First-principles data

W(CO)6 adsorbed on bare amorphous InGaZnO4, coverage 0.86 per nm², intact
functional: r²SCAN+rVV10
remark: one small patch, and a learned potential made the glass; a bond of the surface opens
shortest bond from adsorbate W to surface Ga: 2.72 Å
shortest bond from adsorbate O to surface Zn: 2.05 Å
shortest bond from adsorbate C to surface O: 1.31 Å
largest change in W-C bond length on adsorption: 0.228 Å
largest change in C-O bond length on adsorption: 0.115 Å